Calculated properties

PBEsol gives the [1-10]-oriented step edge on the (110) face of tungsten silicide (WSi2) (C11b structure, unreconstructed, one layer high, from the vicinal (2 2 -1) surface with terraces 15.6 Å wide, lowest-energy edge termination in PBEsol at midway chemical potentials, whose least coordinated atom is Si with 5 neighbours, with 1 more Si atom per period than the crystal and its terraces would have, mean over the W atoms with 8 neighbours within 3.13 Å) a displacement u_⊥ from the bulk lattice site (normal to the vicinal plane, positive outwards) of -0.13 Å, a mean signed deviation of bond lengths from their bulk values of -1.3 % and an occupied d-band center relative to the Fermi level of -2.38 eV.
ωB97X-D3(BJ) predicts that gaseous Mo(dmae)⁺ (quintet, cation of: (2-dimethylaminoethoxo)molybdenum) has a R_Mo–O of 1.892 Å, a R_Mo–N of 2.158 Å and a θ_N-Mo-O of 83 deg.
ωB97M-V/C-PCM//B3LYP-D4 predicts that the aqueous oxidation of the Si-As bond of Si(OH)3-AsH2 (a cluster model of arsenic-doped silicon) by H2O2 (microsolvated by 3 additional H2O, c(etchant) = 1 mol/L, oxidation in multiple steps) (remark: this method missed its lab check) has a maximum Gibbs energy rise from the reactants or any minimum to a later transition state at 25 °C of 91.6 kJ mol⁻¹ and a lg(k/s⁻¹) per bond from Eyring theory at 25 °C and c(etchant) = 1 mol/L of -3.3.
harmonic transition-state theory on r2SCAN+rVV10//rev-vdW-DF2 gives H atom transfer from adsorbed CH2C(CH2)NH2 to the Si-terminated NiSi2(111) surface, leaving CH2C(CH2)NH* (remark: the same calculation in rev-vdW-DF2 missed its lab check on barriers) a 200 °C forward rate constant, log10(k/s⁻¹) of 6.0, a 300 °C forward rate constant, log10(k/s⁻¹) of 7.2, a 400 °C forward rate constant, log10(k/s⁻¹) of 8.0 and a base-10 logarithm of the per-site reverse rate constant in s⁻¹ at 300 °C and unit coverages of 3.4.
r²SCAN gives the point defect Lu_{Al} in Al-Lu compound Al2Lu (space group Fd-3m, no. 227) a defect relaxation volume (192-site supercell) of 17.0 Å3 and a separation between the defect atom and its nearest Al neighbour of 2.81 Å.
harmonic transition-state theory on RPBE//rev-vdW-DF2 gives F atom transfer from adsorbed SiFI3 to the Si-terminated CoSi2(111) surface, leaving SiI3* (remark: a lower path, on which other bonds change too, may exist; only an estimate, as no saddle converged; further bonds break past the saddle) a base-10 logarithm of the per-site reverse rate constant in s⁻¹ at 300 °C and unit coverages of -4.0 and a log10 of the reaction probability per incident gas molecule at 300 °C of -19.7.
rev-vdW-DF2 predicts that the rearrangement of a ring-shaped C5 cluster adsorbed on Ru(10-15) into adsorbed CCCCC (ring-C5: a ring of bare carbon atoms) (remark: this method missed its lab check) has an activation barrier relative to the adsorbed reactant of 0.17 eV.
PBEsol gives a single In atom adsorbed on graphene (remark: the same calculation in r2SCAN+rVV10 missed its lab check on metal adatoms) an energy change on adsorbing an isolated atom on the surface (negative if bound) of -0.958 eV.
DD-PBE0 gives an O vacancy in amorphous In-Ga-Zn oxide (In:Ga:Zn = 2:1:2) (161-atom sample no. 2, Fermi level at the conduction band minimum, against ½O2) (remark: a learned potential made the glass; not checked against measurements) a formation energy E^f[X^q] of the lowest-energy site, q = +2 of 2.51 eV and a formation energy E^f[X^q] of the lowest-energy site, q = 0 of 2.11 eV.
HSE06-D3//r2SCAN+rVV10 predicts that Zr(NMe2)4 adsorbed on α-quartz SiO2(0001) with 9.7 geminal silanols per nm² (intact molecule, surface coverage 0.70 nm^-2) (remark: the same calculation in r2SCAN+rVV10 missed its lab check; at best metastable, as a reacted form is lower in r2SCAN+rVV10) has an E_ad (negative values indicate attraction to the surface) of -0.77 eV.
scalar-relativistic Hartree-Fock gives an isolated neutral Sr–Ir atom pair (lowest-lying state found, central collision (b = 0), energy in the centre-of-mass frame) (remark: not checked against measurements) a turning-point distance for a collision energy of 300 eV of 0.950 Å, a turning-point distance for a collision energy of 1000 eV of 0.708 Å and a turning-point distance for a collision energy of 3000 eV of 0.519 Å.
rev-vdW-DF2 predicts that the Al3Ta(110) surface reaction AlH2(N(CH3)2) → AlH2 + N(CH3)2 (Al termination, all species adsorbed) has a breaking Al-N bond distance at the TS of 2.89 Å, an abs(ν_imag) at the TS, rigid slab of 183 cm-1, a net charge on the adsorbate at the saddle point (Bader partitioning) of -1.13 e and a ZPE difference between transition state and initial state of -0.06 eV.
r²SCAN predicts that the point defect Rh_{i} in corundum (Al2O3) (total magnetic moment 2 μB for q = +1 and 1 μB for q = 0) (remark: such values missed their lab check) has an energy released on relaxing charge state +1 from the equilibrium geometry of charge state 0 to its own of 2.24 eV, an electron–phonon coupling strength (Huang–Rhys factor) in charge state +1, from the geometry of charge state 0 of 80, a ħΩ (charge +1, +1/0 configuration coordinate) of 24 meV, an energy released on relaxing charge state 0 from the equilibrium geometry of charge state +1 to its own of 1.97 eV, an electron–phonon coupling strength (Huang–Rhys factor) in charge state 0, from the geometry of charge state +1 of 62 and a ħΩ (charge 0, +1/0 configuration coordinate) of 27 meV.
ωB97X-D3(BJ) predicts that gaseous In(NH2)3⁻ (doublet, anion of: triamidoindium) has a charge on the In atom from Hirshfeld population analysis (HPA) of 0.16 e, a Hirshfeld charge per amido ligand of -0.39 e, a Hirshfeld N_α − N_β for the In atom of 0.67 and a ρ_spin(Hirshfeld) per NH₂ ligand of 0.11.
HSE06 (partly with r2SCAN force constants) + T-matrix and Boltzmann transport predicts that the point defect Li_{i} in rocksalt MgO (defects of charge +1 at 1×10²⁰ cm⁻³, 300 K, single-mode relaxation time approximation, no scattering by free electrons or holes) (remark: the same calculation in r2SCAN missed its lab check on dopants that give free carriers; the defect's scattering is probably a little low) has a phonon frequency f_50 at 50% of the accumulated κ_ph of 5.5 THz and a phonon mean free path ℓ at which the normalised accumulated κ is 50% of 39 nm.
RPBE on rescaled r2SCAN geometries gives a freestanding NW (wire axis ∥ [110], D = 0.63 nm) of Nb (space group Im-3m, no. 229) (periodic cell of 8 atoms, current parallel to the wire, at 300 K) (remark: not checked against measurements; very sensitive to the Fermi level) a G_ball (ΔE_F = -0.2 eV) of 6.23 G₀, a G_ball (ΔE_F = -0.1 eV) of 5.15 G₀, a G_ball (ΔE_F = +0.1 eV) of 4.75 G₀ and a G_ball (ΔE_F = +0.2 eV) of 5.81 G₀.
RPBE predicts that lanthanum oxide (La2O3) (space group P-3m1, no. 164) (A-type structure, in shear on (10-11) along [-12-10], other stresses relaxed) (remark: the indices depend on the axes' setting, which may be turned 180° about c from the usual one) has a true shear stress at a shear strain of 21% of 2.56 GPa, a true shear stress at a shear strain of 24.5% of 2.99 GPa, a true shear stress at a shear strain of 28% of 3.37 GPa, a true shear stress at a shear strain of 31.5% of 3.67 GPa, a true shear stress at a shear strain of 35% of 3.84 GPa and a true shear stress at a shear strain of 37% of 3.87 GPa.
rev-vdW-DF2 predicts that the reaction CH3C(CH2)N* → CH3C(CH)N* + H* on Mo(110) (remark: this method missed its lab check) has an activation barrier relative to the adsorbed reactant of 0.45 eV.
harmonic transition-state theory on rev-vdW-DF2 predicts that the reaction NH* → H* + N* on Ir(211) (remark: this method missed its lab check on barriers) has a 200 °C forward rate constant, log10(k/s⁻¹) of 2.2, a 300 °C forward rate constant, log10(k/s⁻¹) of 4.1, a 400 °C forward rate constant, log10(k/s⁻¹) of 5.4 and a base-10 logarithm of the per-site reverse rate constant in s⁻¹ at 300 °C and unit coverages of 2.1.
DD-PBE0 on HSE06 geometries predicts that Pt_{Si}-F_{i} in diamond cubic Si (space group Fd-3m, no. 227) (charge 0, spin 1/2, about Cs symmetry, nucleus: Pt with 4 Si at 2.25 to 2.35 Å, part of the defect and with the most spin) (remark: transition-metal guests' couplings missed their lab check; sensitive to the k-mesh; the orbital term is left out, and may be large) has an axial component (A_∥ − A_iso)/2 of the ¹⁹⁵Pt hyperfine tensor of 251 MHz.
r2SCAN+rVV10 gives LaCp3 adsorbed on bare Cu(111) (intact molecule, surface coverage 1.14 nm^-2) (remark: at best metastable, as a reacted form is lower in r2SCAN+rVV10) a shortest bond from adsorbate La to surface Cu of 3.24 Å, a maximum adsorption-induced La–C bond length change of 0.124 Å and a maximum adsorption-induced C–H bond length change of 0.010 Å.
RPBE + defect scattering theory gives Rh vacancy in RhSi (space group Pnma) (remark: not checked against measurements; only the initial slope, as a whole at.% may add far less) a Δρ_0,avg/c in the dilute limit of 93.1 μΩ cm per at.%.
r2SCAN ΔSCF predicts that a Zn atom (neighbours O at 1.86, 1.87 and 2.04 Å; nearest metal Zn at 3.18 Å; 3.69 Å from the defect) at interstitial H (charge +1; as a hydroxyl; nearest metals Zn at 2.4 Å, Zn at 2.4 Å, In at 2.7 Å, In at 2.7 Å and In at 2.7 Å) in reduced-density amorphous InGaZnO4 (ρ = 5.24 g cm⁻³) (remark: not checked against measurements; a learned potential made the glass; without the cell's charged background, about 0.2 eV higher per unit of positive charge) has a XPS chemical shift ΔE_b of the Zn 2p level relative to its mean in the defect-free film of 0.35 eV.
r²SCAN gives an In atom (bonded to 5 O; 3.33 Å from the defect) at interstitial H (charge +1; as a hydroxyl; nearest metals Ga at 2.4 Å, In at 2.7 Å, In at 2.7 Å, Ga at 2.9 Å and Ga at 3.1 Å) in amorphous indium gallium zinc oxide with an atomic ratio of In:Ga:Zn = 4:1:1 (remark: such values missed their lab check, which had only other elements; a learned potential made the glass) an indium-115 quadrupolar coupling C_Q of -160 MHz and a η_Q of 0.49.
transition-state theory with Eckart tunneling on ωB97M-V//ωB97X-D3(BJ) gives the gas-phase protolysis MoH2Cp2 + HI → MoH2CpI + CpH (remark: this method missed its lab check on rates) a log₁₀ reaction probability per collision (100 °C, high-pressure limit) of -17.5, a log₁₀ reaction probability per collision (200 °C, high-pressure limit) of -14.6, a log₁₀ reaction probability per collision (300 °C, high-pressure limit) of -12.8 and a log₁₀ reaction probability per collision (400 °C, high-pressure limit) of -11.5.
rev-vdW-DF2 gives SiCl3F on the Si-terminated PtSi(011) surface (axes b < a < c) (remark: this method missed its lab check) an adsorption energy, with more negative values meaning stronger binding of -0.38 eV and a reaction energy of formation from gaseous HF, SiH4, HCl and H2 of -4.01 eV.
HSE06 on r2SCAN+rVV10 geometries predicts that layered hexagonal (held flat) GaN with Sc on 45.8% of the cation sites (stress-free, one quasi-random Ga26Sc22N48 cell) (remark: this method missed its lab check) has a calculated bandgap (counting any defect levels) of 2.8 eV.
optB88-vdW//rev-vdW-DF2 gives the CO adlayer on the Ni/Si-terminated NiSi(010) surface (b < a < c) (1.16 nm² of surface per periodic cell) (remark: not checked against measurements) an average E_ads at 0.9 adsorbates/nm², negative for exothermic adsorption of -1.20 eV, an average E_ads at 3.5 adsorbates/nm², negative for exothermic adsorption of -1.21 eV, an average E_ads at 5.2 adsorbates/nm², negative for exothermic adsorption of -1.17 eV, an average E_ads at 6.9 adsorbates/nm², negative for exothermic adsorption of -1.16 eV, an average E_ads at 8.7 adsorbates/nm², negative for exothermic adsorption of -1.15 eV and an average E_ads at 10.4 adsorbates/nm², negative for exothermic adsorption of -1.03 eV.
r2SCAN-D4//PBE0-D3(BJ) gives the gas-phase reaction TeH(OEt) → Te + EtOH (remark: not checked against measurements; the products need a change of spin) an enthalpy of activation at 298 K (one step) of 144.8 kJ mol⁻¹.
DD-RSH-CAM gives the point defect Zn_{i} in ordered PbZr0.5Ti0.5O3 (space group R3m, no. 160) (remark: a lower state may be missing; this method missed its lab check) a transition level ε(2+/1+) measured from the VBM of 3.16 eV and a transition level ε(2+/1+) measured down from the CBM of 1.23 eV.
r²SCAN gives an O atom (bonded to 3 In; 1.64 Å from the defect) at interstitial H (charge +1; as a hydroxyl; nearest metals In at 2.7 Å, In at 2.7 Å, In at 2.8 Å, In at 2.8 Å and In at 2.9 Å) in amorphous In-Ga-Zn oxide (In:Ga:Zn = 10:1:1) (remark: not checked against measurements; a learned potential made the glass; without the cell's charged background, about 0.2 eV higher per unit of positive charge; with the core hole its sign may differ) an initial-state O 1s binding energy relative to the average for oxygen in the defect-free film of 0.57 eV and an O 1s binding energy shift in the initial-state approximation, relative to the same atom without the defect of 0.55 eV.
r2SCAN on HSE06 geometries predicts that N_{O}-Si_{Hf} in m-HfO2 (charge 0, spin 1/2, on the O site with 4 Hf at a mean 2.20 Å, about C1 symmetry, nucleus: Hf with 6 O at 2.03 to 2.23 Å and 1 N at 2.44 Å, 2.44 Å from the atom with the most spin) (remark: this charge is never the stable one; the isotropic part lacks core polarization) has an A_iso(¹⁷⁷Hf) of -1.50 MHz and an axial part (A∥ − A_iso)/2 of the ¹⁷⁷Hf hyperfine tensor of 2.69 MHz.